First-principles data

At the DD-PBE0 on HSE06 geometries level, the Mg_{B}–H_{i} center in c-BN (charge -1, spin 1/2, about C3v symmetry, nucleus: N with 4 B at 1.56 to 1.59 Å, 3.14 Å from the atom with the most spin, mean of 3 alike) (remark: this charge is never the stable one; the sign means little, as η is near 1) shows a quadrupole coupling eQVzz/h of ¹⁴N of 0.14 MHz.

According to r²SCAN on HSE06 geometries, N on O's site next to N on O's site in MgO (space group Fm-3m) (charge -1, spin 1/2, about D2h symmetry, nucleus: N with 6 Mg at 2.09 to 2.12 Å, part of the defect and with the most spin, mean of 2 alike) has a quadrupole coupling eQVzz/h of ¹⁴N of 3.77 MHz and a net spin on the atom (in its Voronoi cell) of 0.438 electrons.

According to r²SCAN on HSE06 geometries, the N_{O}–N_{O} center in InGaZnO4 (space group P2/m) (Ga and Zn ordered in rows, charge -1, spin 1/2, on the O site with 2 Ga and 2 Zn at a mean 2.03 Å and the O site with 2 Ga and 2 Zn at a mean 2.03 Å, about C1 symmetry, nucleus: N with 2 Ga at 1.86 to 1.87 Å and 2 Zn at 1.94 to 2.07 Å, part of the defect, 3.32 Å from the atom with the most spin) has a quadrupole coupling eQVzz/h of ¹⁴N of -1.57 MHz and a net spin on the atom (in its Voronoi cell) of 0.010 electrons.

According to HSE06, Ta_{Al} in w-AlN (charge -1, spin 3/2, about Cs symmetry, nucleus: N with 3 Al at 1.82 to 1.86 Å and 1 Ta at 2.08 Å, 2.08 Å from the atom with the most spin, mean of 2 alike) (remark: sensitive to the k-mesh; the sign means little, as η is near 1) has a quadrupole coupling eQVzz/h of ¹⁴N of 0.20 MHz and a field-gradient asymmetry η of 0.94.